| formula | space group | method | calculated smallest valence-to-conduction band separation at the same k-point [eV] |
|---|---|---|---|
| CsMg4Sb2P | P4/mmm | HSE06 hybrid DFT | 1.35 |
| orthorhombic LuInO₃ | Pnma | HSE06 hybrid DFT | 4.11 |